Computed values

Formula; Space group; Functional; Result
vuagnatite (CaAlSiO₄(OH)); -; r²SCAN shifted to the HSE06 gap; "zero-frequency electronic refractive index 1.70; high-frequency dielectric constant 2.88; n(589 nm) 1.71; Δn (long-wavelength limit) 0.014; birefringence (λ = 589 nm) 0.014; reciprocal dispersive power 79"
CsPb₂CrBr₈; P-1; r²SCAN+U+rVV10; conduction-band effective mass 15.00 m_e